r2SCAN+rVV10 run on AlInCuTe4 (space group Pmma, no. 51) finished: E_f = -0.32 eV per atom
r2SCAN+rVV10 run on rock-salt LiCl (space group Fm-3m) finished: E_f = -2.12 eV per atom; vs observed: formation enthalpy -408.7 kJ/mol (298.15 K)
DFT (r2SCAN) run on TiSrF6 (space group R-3m, no. 166) finished: E_f = -3.93 eV per atom
DFT (r2SCAN) run on RhV6Hf (space group P1, no. 1) finished: E_f = -0.21 eV per atom